Computed values

Task: estimate the transition-state theory on HSE06-D3(BJ)//r2SCAN+rVV10 result for the reaction C4H9S* → C4H8 + S* + H* at a full inhibitor layer of butanethiol (bound by BuSH + OH* → C4H9S* + H2O; 4.1 per nm²) on amorphous WO3 with 4.1 × 10¹⁴ OH/cm² (model of W native oxide) (in-plane cell area 1.46 nm²) (remark: r2SCAN+rVV10 missed its lab check on layers' densities and losses; one patch of a glass that a learned potential made; the loss may only thin the layer).
Answer: common logarithm of the net per-site reaction rate in s⁻¹ at 150 °C, competition from other reactions ignored -9.5, common logarithm of the net per-site reaction rate in s⁻¹ at 250 °C, competition from other reactions ignored -5.2, common logarithm of the net per-site reaction rate in s⁻¹ at 350 °C, competition from other reactions ignored -2.4 and common logarithm of the net per-site reaction rate in s⁻¹ at 450 °C, competition from other reactions ignored -0.3

Task: estimate the rev-vdW-DF2 result for AlI3 on Al/Ir-terminated IrAl(110).
Answer: change in zero-point energy upon adsorption 0.01 eV, sum of net atomic Bader charges over the adsorbate 0.40 e, adsorption-induced work function change at a coverage of one adsorbate per 1.02 nm² 0.05 eV and highest adsorbate normal-mode frequency (harmonic approximation) 411 cm⁻¹

Q: What does PBE0-D3(BJ)//ωB97X-D3(BJ) give for the gas-phase dissociation AlCl3(PMe3) → AlCl2(PMe3) + Cl (remark: not checked against measurements)?
A: The bond dissociation energy at 0 K is 5.17 eV.

Q: What does r2SCAN on HSE06 geometries give for Ga on Si's site next to interstitial H in α-quartz SiO2 in P3221 (charge +1, spin 1/2, about C1 symmetry, nucleus: O with 1 Si at 1.60 Å and 1 Ga at 1.74 Å, 3.01 Å from the atom with the most spin) (remark: HSE06, which gave the structure, may spread the hole too far; in a test radical the isotropic part was over 25% off the all-electron value)?
A: The isotropic ¹⁷O hyperfine constant A_iso is -6.39 MHz and the ¹⁷O axial hyperfine parameter b with A∥ = a + 2b is -14.3 MHz.

Q: What does r2SCAN on r2SCAN+rVV10 geometries give for an N atom (bonded to 2 C and Hf, and to Si of the surface; one of 3 alike) of intact adsorbed Hf(NEtMe)4 on uncovered (111) face of CoSi2 with a terminal silicon–cobalt–silicon trilayer (θ = 0.91 nm⁻²)?
A: The Bader charge on N in the ground state is -1.49 e, the Q_Bader of N (final state, incl. core-hole charge) is -1.32 e and the number of electrons gained by the adsorbate on core-hole formation from Bader analysis, which overestimates the charge transfer is 0.54.

Q: What does HISS give for an O vacancy near the interface of SiO2 on Si(001) (model 2) (1.4 Å into the amorphous SiO2 from interface 1, total charge 0, reaction: Si-Si + H2O → Si-OH + H-Si) (remark: one path at one site in one model; not checked against measurements)?
A: The E_TS − E(site⁰) − E(H2O, gas) is 1.30 eV and the energy of the reaction-path end point relative to the neutral site and H2O at infinite separation is -1.18 eV.

Q: What does PBE0-D3(BJ) give for the gas-phase reaction GeH2(NH2Me) → GeH2 + MeNH2?
A: The Ge-L bond length in the reactant (L = leaving ligand, bound through N) is 2.149 Å, the total Wiberg-Mayer bond order to the dissociating ligand is 0.53, the relaxed force constant (1/compliance constant) of the scissile bond is 101 N/m, the sum of Bader atomic charges over the leaving ligand in the reactant is 0.13 e and the electronic bond dissociation energy without fragment relaxation is 128 kJ mol⁻¹.

Task: estimate the ωB97M-V/SMD//B3LYP-D4 result for the second transition state in the aqueous oxidation of the Ge-Si bond of Ge(SiH3)(OH)2-SiH3 (a cluster model of SiGe) by H2O2 (3 further explicit waters, etchant at 1 mol/L, multistep oxidation; at this point: Ge-Si breaks).
Answer: Ge(central)–Si(leaving) Wiberg index 0.63, IAO charge on the central Ge atom 0.64 e and leaving-silicon IAO charge 0.73 e

Q: What does DFT-HSE06 give for interstitial H complexed with a P atom occupying a N lattice site in α-GaN (charge 0, spin 1/2, about Cs symmetry, nucleus: N with 4 Ga at 1.94 to 1.96 Å, 4.93 Å from the atom with the most spin) (remark: this charge is never the stable one)?
A: The ¹⁴N HFC principal value A_ii (lowest in magnitude) is 12.2 MHz, the principal component of A(¹⁴N) with the second-largest magnitude is 12.3 MHz, the ¹⁴N HFC tensor principal value of greatest magnitude is 17.9 MHz and the core polarisation term of the ¹⁴N isotropic HFCC is -1.64 MHz.

Q: What does r2SCAN+rVV10 give for SiMe3(NMe2) adsorbed on bare TiN(100) (coverage 0.86 per nm², intact)?
A: The adsorbate charge state from Bader charge analysis (net charge, electron gain negative) is -0.07 e and the adsorbate-induced work-function shift, Δφ is -0.69 eV.

Q: What does RPBE//rev-vdW-DF2 give for the reaction RhO(cod)* → RhO* + cod* on Rh(211) (cod: 1,5-cyclooctadiene) (remark: this method puts whole depositions too far uphill)?
A: The ΔE of reaction with adsorbates at infinite separation is -0.40 eV.

Task: estimate the ωB97M-V/SMD//B3LYP-D4 result for the aqueous oxidation of the Si-H bond of Si(SiH3)(PH2)(OH)-H (a cluster model of silicon with phosphorus) by peracetic acid (3 more waters included explicitly, 1 mol dm⁻³ etchant, oxidation proceeds stepwise) (remark: this method missed its lab check).
Answer: reactant complex (RC) electronic energy relative to infinitely separated reactants -37.7 kJ mol⁻¹, electronic energy of the first transition structure (Si–O formation accompanied by 2 H transfers) measured from the reactants at infinite separation 21.1 kJ mol⁻¹, electronic energy of INT (adduct) relative to infinitely separated reactants 10.2 kJ mol⁻¹, electronic energy of the second transition state relative to the separated reactants (H-O forms, Si-H breaks, O-O breaks and H transfer) 60.1 kJ/mol and electronic energy of the exit-channel complex relative to the separated-reactant asymptote -489.5 kJ mol⁻¹

Q: What does DFT-HSE06 give for V_O defect in the interface region of a-Al2O3 on a-InGaZnO4 (d_int = 2.0 Å (in a-Al2O3, from interface #2)) (remark: one site in one model; one charge is only metastable; a lower structure may be missing; this method missed its lab check)?
A: The ε(+2/+1) − E_VBM, a-InGaZnO4 is 4.83 eV and the ε(+2/0) − E_VBM, a-InGaZnO4 is 3.85 eV.

Task: estimate the RPBE result for Mo cluster with 5 atoms on Mo(110) (not reacted with the substrate) (remark: the same calculation in r2SCAN+rVV10 missed its lab check).
Answer: energy of the heaped or upright form less the flat-lying form 1.51 eV

Q: What does transition-state theory on ωB97M(2)//PBE0-D3(BJ) give for the gas-phase reaction Bi(OiPr)3 → Bi(OH)(OiPr)2 + propene (remark: not checked against measurements)?
A: The common logarithm of the unimolecular rate coefficient in the high-pressure limit (s⁻¹), 200 °C is -13.1, the common logarithm of the unimolecular rate coefficient in the high-pressure limit (s⁻¹), 300 °C is -8.3 and the common logarithm of the unimolecular rate coefficient in the high-pressure limit (s⁻¹), 400 °C is -4.9.

Task: estimate the HSE06 on r2SCAN geometries result for an O atom (bonded to 2 In and 1 Ga; 2.40 Å from the defect) at interstitial H (charge -1; as H on metal; nearest metals Ga at 1.6 Å, Ga at 2.5 Å, In at 2.7 Å, Ga at 3.2 Å and Ga at 3.8 Å) in amorphous InGaZnO4 of low density (5.24 g/cm³) (remark: such values missed their lab check; a learned potential made the glass; usually not the lowest form at this charge).
Answer: ¹⁷O quadrupole coupling constant (C_Q) 4.69 MHz